Simulation summary

cubic Co1 Si2 (Fm-3m, cubic), stoichiometric composition | RPBE + transition-state theory with r2SCAN vibrations (remark: the same calculation in r2SCAN missed its lab check on diffusion in compounds; the vibrations may not be converged with the k-points; a lower path may exist) | log10 of the mass-transport (not tracer) diffusion coefficient of whole formula units in cm²/s at 100 °C -47.7 | log10 of the mass-transport (not tracer) diffusion coefficient of whole formula units in cm²/s at 300 °C -32.2 | log10 of the mass-transport (not tracer) diffusion coefficient of whole formula units in cm²/s at 400 °C -27.6
hexagonal Pd2 Si1 (P-62m, hexagonal), 0.2 atomic percent excess palladium | RPBE + transition-state theory with r2SCAN vibrations (remark: the same calculation in r2SCAN missed its lab check on diffusion in compounds; the vibrations may not be converged with the k-points; may not be converged with the cell's size; the crystal distorts easily, so it may depend on the cell; may be far off, as the crystal is nearly unstable; a lower path may exist) | log10 of the mass-transport (not tracer) diffusion coefficient of whole formula units in cm²/s at 100 °C along the c axis -12.6 | log10 of the mass-transport (not tracer) diffusion coefficient of whole formula units in cm²/s at 300 °C along the c axis -9.8 | log10 of the mass-transport (not tracer) diffusion coefficient of whole formula units in cm²/s at 400 °C along the c axis -9.1